Formula, Case, Method, Remark, Barrier to hop into a neighbouring Ta vacancy [eV]
Ga_Ta in a-TaC, site average, RPBE on r²SCAN geometries, not checked against measurements; a learned potential made the glass; some hops end in hardly any well; other atoms move most in some hops; some hops don't start from their lowest state; sites were chosen for an easy hop of the host's atom, 0.37